* Mg3YLu2Pd2Au (space group Amm2, orthorhombic): DFT (PBEsol) DOS near EF (about ±0.2 eV) 0.759 states/eV per atom
* K2NiF4-type barium orthostannate: r2SCANh calculated electronic band gap 4.33 eV